DFT results

When a two-dimensional crystal of WS2 (tungsten disulfide) (+1.6% in-plane biaxial strain) is calculated with r2SCAN meta-GGA, the strain energy is 8.448 meV/atom and the mean in-plane 2D stress (positive = tensile) is 2.886 N/m.
When Sb2S2Te (I4/mmm) is calculated with PET-MAD-S 1.6 (machine-learned potential), the cell volume per atom is 26 Å³/atom.